When the band of the N-H stretch of weakly hydrogen-bonded NH2 bonded to Hf and Si (one mode per cell) at the reacting site after the step N-H* + HfCl4 → N-HfCl3* + HCl on (101) facet of SiO$_2$ (α-cristobalite) terminated by NH$_2$ at an areal density of 4.9 nm⁻² (cell covering 1.6 square nanometres) is calculated with rev-vdW-DF2 (remark: not checked against measurements; one of several forms of this termination; the product may have lower forms), the surface-normal component of the infrared intensity per cell is 0.1 km/mol.